Computed values

Crystal; Symmetry; System; Functional; Remark; Result
oxygen vacancy near the interface between amorphous Al₂O₃ and SnO(001); -; 0.8 Å into the amorphous Al2O3 from interface 2, at a site bonded to 2 Al; HSE06+D3(BJ); "one site in one model; one charge is only metastable; includes a wider rearrangement of the stack; not converged with the cell's size; a lower structure may be missing; this method missed its lab check; includes rebonding"; ΔQ (+2/+1) 15.0 amu^½ Å
bare (101̄0)-oriented AlN surface; -; ordered monolayer of the thiol C12H10S (R-SH → RS* + H*, R = biphenyl-4-yl, H* on a surface anion), 3.24 molecules per nm², 1 per cell; BEEF-vdW on rev-vdW-DF2 geometries; not checked against measurements; energy change per molecule on reaction of the gas with the uncoated surface (negative if energy is released) -3.36 eV
As at the Σ11 (332)[1-10] symmetric tilt grain boundary in bcc Mo; -; substituting on the most compressed Mo site, one solute atom per 0.93 nm²; r²SCAN; this method missed its lab check; solute segregation energy, referenced to a substitutional site in bulk Mo (negative values favour segregation) -0.49 eV
(101) surface of α-cristobalite SiO₂ with 4.9 Q³ silanols/nm²; -; band of the O-H stretch of weakly hydrogen-bonded OH bonded to Si (one mode per cell) at the reacting site before the step Ge-O-H* + Hf(NMe2)4 → Ge-O-Hf(NMe2)3* + HNMe2 (earlier: GeCl4 binds at O-H and loses Cl as HCl, then H2O replaces the grafted group's Cl with OH, releasing HCl (three times)), 1.6 nm² cell; r²SCAN+rVV10; such values missed their lab check in r2SCAN+rVV10; "vibrational frequency in the harmonic approximation 3754 cm^-1; harmonic frequency with H replaced by D 2734 cm^-1"
H_fcc/Ru(0001) at θ_H = 1; -; Si atom (bonded to H and N, and to 3 Ru of the surface) of intact adsorbed SiH3(NEt2), coverage 0.99 per nm²; RPBE ΔSCF on r²SCAN+rVV10 geometries; its lab check passed, but had no case like this; Si 2p3/2 binding energy (referenced to the Fermi level, calibrated to one measured line) 100.38 eV
C2H5OH on the adsorbate-free NiO(100) surface; -; coverage 0.73 per nm², intact; HSE06-D3//r²SCAN+rVV10; "not checked against measurements; no Hubbard U"; adsorption energy, negative when adsorption is favourable -0.83 eV
reaction AlH(CH3)2* → Al(CH3)2* + H* on Al-terminated RuAl(100) precovered with 2.5 Me-amd per nm²; -; 1.61 nm² cell, Me-amd: N,N'-dimethylacetamidinate; harmonic transition-state theory on rev-vdW-DF2; this method missed its lab check on clean surfaces' barriers; "log10(k_f/s⁻¹) at 200 °C 4.0; log10(k_f/s⁻¹) at 300 °C 5.7; log10(k_f/s⁻¹) at 400 °C 6.8; log10 of the reverse rate constant in s⁻¹ at 300 °C, per site at unit coverages 10.5; log10(reaction probability per collision from the gas) at 300 °C, site blocking by the layer ignored -0.1"
the aqueous cleavage of the Si-Si bond of Si(SiH3)F2-SiH3 (a cluster model of silicon) by water; -; no further explicit waters, etchant at 1 mol/L, direct path with no adduct; ωB97M-V/C-PCM//B3LYP-D4; this method missed its lab check; "free energy of activation ΔG_act (25 °C, max. rise from reactants or any prior minimum) 141.4 kJ/mol; log10 of the per-bond transition state theory rate in s⁻¹ at 25 °C in pure H2O -12.0"
interstitial hydrogen in amorphous indium tin oxide (In:Sn = 9:1); -; mean over samples; HSE06 (relaxed in HSE06) + transition-state theory with r²SCAN prefactors; "a learned potential made the glass; the activation energy is too high, to judge by measurements on In-Ga-Zn oxides"; "common logarithm of the defect's diffusion coefficient in cm² s⁻¹, charge state +1, 100 °C -17.3; common logarithm of the defect's diffusion coefficient in cm² s⁻¹, charge state +1, 200 °C -13.9; common logarithm of the defect's diffusion coefficient in cm² s⁻¹, charge state +1, 300 °C -11.7; common logarithm of the defect's diffusion coefficient in cm² s⁻¹, charge state +1, 400 °C -10.2"
GaN(101̄0) (one NH₂ per top Ga, one H per top N) after HCl adsorption of 6.1 nm⁻²; -; reaction HCl(g) → HCl(surface, split or whole), 0.99 nm² cell; RPBE//r²SCAN+rVV10; not checked against measurements; "mean differential reaction energy over the range from zero to this coverage -0.90 eV; mean differential reaction energy over the coverage step from 4.1 per nm² to this coverage -0.72 eV"
In-Ga-Zn oxide (amorphous, 3:2:1 metal atomic ratio); -; "O atom (bonded to 2 In and 2 Ga; 3.00 Å from the defect) at an O vacancy (charge +2; the missing O was bonded to 1 In and 2 Ga; nearest metals In at 2.2 Å, Ga at 2.4 Å, Ga at 3.2 Å, In at 3.7 Å and Ga at 3.8 Å)"; HSE06 on r²SCAN geometries; "such values missed their lab check; a learned potential made the glass"; oxygen-17 quadrupolar coupling C_Q -3.86 MHz
AlH₂(CH₂CHCH₂)(ads) → AlH₂(ads) + CH₂CHCH₂(ads) on Ni₂Al₃(101̄1) with Al termination; -; -; optB88-vdW//rev-vdW-DF2; "the same calculation in rev-vdW-DF2 missed its lab check; the barrier may be too low, as DFT didn't follow the whole path"; "forward activation barrier from the adsorbed reactant 0.34 eV; transition-state level on the energy profile, with the gas-phase reactant as zero -2.31 eV"
phenol adsorbed on Si(111), with one H on each top Si atom; -; coverage 0.87 per nm², intact; r²SCAN+rVV10; not checked against measurements; adsorption energy, negative when adsorption is favourable -0.37 eV
anatase TiO₂; I4₁/amd; vanadium replacing Ti, net spin 0 μB at charge +1 and 1 μB at charge 0; HISS; -; "ΔQ (+1/0) 2.01 amu^½ Å; largest single-atom relaxation between charge states +1 and 0 0.16 Å"
hydroxylated monoclinic ZrO₂(1̄11) surface with a bridging OH density of 4.5 nm⁻²; -; reaction O-H* + Ta(NtBu)(NEt2)3 → O-Ta(NtBu)(NEt2)2* + HNEt2 (first ligand exchange), 1.33 nm² cell; r²SCAN+rVV10; not checked against measurements; "pre-reaction adsorption energy, negative when bound -1.50 eV; energy of the separated products relative to the separated reactants -2.21 eV; energy of the separated products relative to the separated reactants, at the best site found -2.66 eV; energy change from separated reactants to products still adsorbed on the surface -2.58 eV; energy needed to release the adsorbed product into the gas phase 0.37 eV"
bare Ge(100), with buckled dimers (p(2×2)); -; "gain peak (mostly the antisymmetric N-C stretch of CH3 bonded to N; the lower in wavenumber of 2 such) in the infrared difference spectrum (after less before, reacting groups only, field normal to the surface, 20 cm-1 line width) of the step Hf(NMe2)4 → Hf(NMe2)3* + NMe2*, 1.3 nm² cell"; r²SCAN+rVV10; "not checked against measurements; the product may have lower forms"; IR intensity gain per cell, expressed as a single line of equal peak height 1.7 km/mol
breaking of the Zr-O bond by HF(aq) in zirconium silicate modeled as the cluster Zr(OSiH₃)₂(OH)-OSiH₃; -; 3 further explicit waters, etchant at 1 mol/L, a path on which the metal first binds the new group; LC-ωPBE-D3(BJ)/SMD//B3LYP-D4; "this method missed its lab check; the change with temperature is unreliable; the metal has fewer neighbors than in many solids, so may react far more easily than its film; the metal may hold too few waters; ωB97M-V's barriers on metals are below measured ones; forms with a further bridge, which can be much lower, were left out"; log10(k_Eyring/s⁻¹) per bond at 80 °C with 1 mol/L etchant 4.8
uncovered (111) face of CoSi₂ with a terminal silicon–cobalt–silicon trilayer; -; "surface Si atom (bonded to H, 3 Co and 3 Si, and to Si of the adsorbate; 0.1 Å below the adsorbate-free surface's top heavy atom) beside intact adsorbed SiH3, coverage 0.91 per nm²"; PBEsol ΔSCF on r²SCAN+rVV10 geometries; its lab check passed, but had no case like this; "Si 2p3/2 binding energy (referenced to the Fermi level, calibrated to one measured line) 99.60 eV; Si 2p3/2 BE shift from the substrate signal 0.02 eV"
initially bare Al(110), then modified (added F: 8.9 per nm²); -; recoil ejection of AlF from the surface, kick along the outward normal to the group AlF as a whole with ligands that it shared with its neighbours, which has 7 Al-Al and 1 F-Al bonds to the surface and whose Al lies 4.31 Å below the highest atom, 0.90 nm² cell at 0 K; PBEsol on r²SCAN geometries; the same calculation in r2SCAN missed its lab check on differences between elements' cohesive energies; unrelaxed binding energy of AlF (cost of removal as a neutral unit, all atoms fixed) 4.34 eV
amorphous Ga-Zn-O with Ga:Zn = 5:1; -; "O atom (neighbours Ga at 1.85 Å (which has 4 O), Ga at 1.90 Å (4 O), Ga at 1.94 Å (3 O); 2.88 Å from the defect) at an O vacancy (charge 0; the missing O was bonded to 2 Ga and 1 Zn; nearest metals Ga at 1.6 Å, Ga at 1.7 Å, Zn at 2.6 Å, Ga at 3.0 Å and Ga at 3.3 Å)"; HSE06 on r²SCAN geometries; "such values missed their lab check; a learned potential made the glass"; "oxygen-17 quadrupolar coupling C_Q 5.90 MHz; asymmetry parameter η of the electric field gradient tensor 0.45"
reaction Cu(hfac)(vtms)* → Cu(hfac)* + vtms* on Al/Cu-terminated θ-CuAl2(101); -; hfac: hexafluoroacetylacetonate, vtms: vinyltrimethylsilane, SiC5H12; RPBE//rev-vdW-DF2; this method puts whole depositions too far uphill; energy change of the surface reaction, each species adsorbed on its own -0.45 eV
amorphous Ga-Zn-O with Ga:Zn = 1:2; -; "H atom (neighbours Ga at 1.66 Å (which has 3 O), Zn at 1.76 Å (3 O); nearest O at 2.64 and 2.77 Å) at an O vacancy holding one H (charge +1; as H on metal; the missing O was bonded to 1 Ga and 2 Zn; nearest metals Ga at 1.7 Å, Zn at 1.9 Å, Zn at 3.3 Å, Zn at 3.3 Å and Ga at 3.3 Å)"; HSE06 on r²SCAN geometries; "such values missed their lab check, which had only other elements; a learned potential made the glass"; "²H NMR quadrupolar coupling parameter C_Q 0.083 MHz; asymmetry parameter η of the electric field gradient tensor 0.12"
ZrHfO₄; Pc; N replacing O next to W replacing Hf, polar orthorhombic phase, Hf and Zr in alternate (001) planes, charge -1, spin 1, on the O site with 2 Hf and 2 Zr at a mean 2.19 Å, about C1 symmetry, nucleus: Hf with 6 O at 2.06 to 2.24 Å and 1 N at 2.19 Å, 3.42 Å from the atom with the most spin; HSE; "hardly checked against measurements for such a metal; the isotropic part lacks core polarization"; "¹⁷⁷Hf isotropic hyperfine parameter a_iso 13.7 MHz; ¹⁷⁷Hf dipolar HFC A_dip (A∥ = A_iso + 2A_dip) 0.53 MHz"
4H polytype of SiC (P6₃mc) in which thallium occupies 1.56% of the carbon sites (7.6×10²⁰ dopants per cm³); -; periodic array of neutral dopants, site beside 4 Si (hexagonal), at the undoped r2SCAN lattice, site symmetry 3m, no spin-orbit coupling; HSE06 on r²SCAN geometries; "not checked against measurements; another form is close in energy, and other methods may prefer it"; "calculated centroid of the second-lowest minority-spin impurity band in the band gap, measured from the valence band maximum 1.95 eV; calculated E_bottom of the second-lowest minority-spin in-gap impurity band measured from the VBM 1.79 eV; calculated top of the second-lowest minority-spin impurity band in the band gap, measured from the valence-band maximum 2.34 eV; fractional occupancy of the second-lowest impurity band in the band gap, minority spin 75 %; thallium fraction of the 2nd-lowest minority-spin impurity band in the gap 32 %; proportion of the second-lowest in-gap impurity band localised on the neighbours of Tl (minority spin) 27 %"
3C-SiC; F-43m; Cu on Si's site, 3C polytype, charge -2, spin 1/2, about C1 symmetry, nucleus: Cu with 4 C at 2.01 to 2.04 Å, part of the defect and with the most spin; PBEsol on HSE06 geometries; "transition-metal guests' couplings missed their lab check; the orbital term is left out, and may be large"; axial hyperfine parameter b of copper-63 (A∥ = a_iso + 2b) -37.0 MHz
initially clean β-Si₃N₄(101̄0) with 2.3 N/nm² replaced by Cl (3 Cl per N); -; reaction N(surface) + 3 HCl(g) → 3 Cl(surface) + NH3(g), 1.32 nm² cell; rev-vdW-DF2//r²SCAN+rVV10; "not checked against measurements; a rebuilt layer, which a real surface needn't reach"; mean differential reaction energy over the coverage step from 1.5 per nm² to this coverage -4.04 eV
2H-WSe2 (P63/mmc) with S on 6.25% of the Se sites (2.0×10²¹ cm⁻³); -; bulk layered crystal, periodic array of neutral dopants, at the undoped r2SCAN+rVV10 lattice, no spin-orbit coupling; LAK on r²SCAN+rVV10 geometries; not checked against measurements; number of itinerant carriers in the host bands per dopant 0.00
monolayer SiSe (SnS type); -; in a form with the polar displacement turned along the zigzag axis, on the polar form's lattice; r²SCAN+rVV10; "not checked against measurements; the gap closes away from the polar form, so it's sensitive to the k-mesh; the gap closes, so it's sensitive to the k-mesh"; energy measured from that of the polar phase 1098.78 meV per 4-atom cell
splitting of chemisorbed CH₃NH into adsorbed CH₂NH and a hydrogen adatom on Al-terminated NiAl(100); -; -; optB88-vdW//rev-vdW-DF2; not checked against measurements; energy change of the surface reaction, each species adsorbed on its own -0.22 eV
HfF₄(100) with one added HfF₄ unit; -; ligand transfer F* + BCl3 → Cl* + BFCl2, which hands Cl to the added Hf atom (originally bonded to 6 F), 1.52 nm² cell; ωB97M-V//r²SCAN+rVV10; "r2SCAN+rVV10 missed its lab check on barriers; a higher saddle may lie on the way; a more strongly bound state lies off this path"; effective activation energy E_a,eff (largest uphill climb from any state to a later one, desorption included) 0.58 eV
diffusion of the pair of substitutional C and a vacancy on Si sites in bulk fluorite NiSi2; -; -; RPBE; "not checked against measurements; the defect's lowest form includes an antisite, and might come apart"; energy barrier for migration 1.33 eV
Cu₂O(111) (clean surface); -; "surface Cu atom (bonded to 2 H and O, and to Si of the adsorbate; 0.3 Å below the adsorbate-free surface's top heavy atom) beside reacted SiH2(NEt2)2 (split into C8H21N2Si (on Cu and O) and H (on Cu)), coverage 0.81 per nm²"; r²SCAN ΔSCF on r²SCAN+rVV10 geometries; "its lab check passed, but had no case like this; another termination may be more stable; the surface is metastable, as it has a lower form; includes a rearrangement of the slab; its calibration, in a metal, may not carry over; other products may be lower; less sure for a transition metal in a compound"; Cu 2p3/2 core-level binding energy (CLBE, from the surface's pre-adsorption vacuum level, aligned to one measured peak) 938.11 eV